First-principles data

According to r²SCAN, Al at the B position (next to 2 N) in B5N2P2As in I-4m2, tetragonal (substitution level 1/25) has an energy of substitution of -0.3 eV.
At the WC level, Mg at the Cu position in LaCuCdAs2 in P3m1, trigonal (substitution level 1/6) (remark: doubtful: it includes the strain energy of another functional's geometry) shows an energy of substitution of -0.8 eV.
According to HSE, B at the N position (site 1 of 5) in Ti3Cr3CN5 in P3m1, trigonal (substitution level 1/20) (remark: not the ground state; doubtful: the cell isn't fully relaxed) has an energy of substitution of 2.3 eV.
At the HSE level, Ga substituting for Cd (next to 1 S, 2 Se and 1 Te) in Cd5SSeTe3 in P1 (1 in 15) (remark: doubtful: it includes the strain energy of another functional's geometry) shows an energy of substitution of 1.3 eV.
According to GGA-PBEsol, W at the Mo position in MoPd6Al in P4/mmm, tetragonal (substitution level 1/4) has an energy of substitution of 0.0 eV.
At the vdW-DF2 level, N at the C position in RbCuC2 in P4_2/mmc, tetragonal (substitution level 1/16) (remark: doubtful: it includes the strain energy of another functional's geometry) shows an energy of substitution of -0.3 eV.
At the PET-OMat-S+D3(BJ) (machine-learned potential) level, Si at the Sn position in atokite (Pd3Sn) (substitution level 1/8) shows an energy of substitution of 0.6 eV.
At the r²SCAN level, Au at the Rh position in BaRh3B2 in P6/mmm, hexagonal (substitution level 1/18) shows an energy of substitution of 1.8 eV.
According to MS0, W at the Hf position (14-fold site) in Hf6BGe2 in P31m, trigonal (substitution level 1/18) (remark: doubtful: it includes the strain energy of another functional's geometry) has an energy of substitution of 0.4 eV.
At the r2SCAN+SOC level, Bi at the Hf position (3-fold site) in Hf8C4N in R-3m, rhombohedral (substitution level 1/16) (remark: doubtful: it includes the strain energy of another functional's geometry) shows an energy of substitution of 4.3 eV.
According to r2SCAN+SOC, Pb substituting for Sn in Au2Cu2Sn in P4/mbm (1 in 6) (remark: doubtful: it includes the strain energy of another functional's geometry) has an energy of substitution of 0.3 eV.
At the r2SCAN+D3(BJ) level, Bi at the Se position (site 2 of 3) in Rb2Sb2SSe3 in P1, triclinic (substitution level 1/12) (remark: doubtful: it includes the strain energy of another functional's geometry) shows an energy of substitution of 2.3 eV.
At the r²SCAN level, Cs at the Ba position in Ba3GeO5 in P-43m, cubic (substitution level 1/12) shows an energy of substitution of 3.7 eV.
According to AM05, Au at the Ag position in SrMg4AgZn2 in R-3m, rhombohedral (substitution level 1/4) (remark: doubtful: it includes the strain energy of another functional's geometry) has an energy of substitution of -0.9 eV.
According to r2SCAN+rVV10, Se at the As position in RbNaPtAs2 in Cmcm, orthorhombic (substitution level 1/16) has an energy of substitution of -0.3 eV.
According to GGA-PBEsol, Nb at the Ca position in cubic CaSiO3 perovskite (substitution level 1/8) has an energy of substitution of 8.0 eV.
According to r2SCAN+SOC, Cd at the Ga position in Ba2Pt5Ga4 in Fmmm, orthorhombic (substitution level 1/12) (remark: doubtful: it includes the strain energy of another functional's geometry) has an energy of substitution of 0.8 eV.
According to GGA-PBEsol, Zn substituting for Ga in La2InGa in P4/mmm (1 in 8) has an energy of substitution of 0.5 eV.
At the r2SCAN+SOC level, Cd at the Al position in Rh6Al2B in Fm-3m, cubic (substitution level 1/8) shows an energy of substitution of 1.8 eV.
At the GGA-PBEsol level, I at the S position in Zn3SSe2 in Cc, monoclinic (substitution level 1/6) (remark: doubtful) shows an energy of substitution of 2.3 eV.
At the r2SCAN+rVV10 level, Ti substituting for Sc (site 1 of 2) in Sc2Se3 in C2/c (1 in 12) (remark: doubtful: it includes the strain energy of another functional's geometry) shows an energy of substitution of 1.9 eV.
According to PET-OMat-S (machine-learned potential), Be at the Mg position (next to 1 S and 3 Se) in MgCdSSe in Cm, monoclinic (substitution level 1/8) has an energy of substitution of 1.1 eV.
According to SevenNet-0 (machine-learned potential), Zn at the Ir position in A15 V3Ir (substitution level 1/8) has an energy of substitution of 1.5 eV.
According to r²SCAN, Zn at the Ga position in Cu2Ga2SeTe3 in C2, monoclinic (substitution level 1/8) has an energy of substitution of 0.0 eV.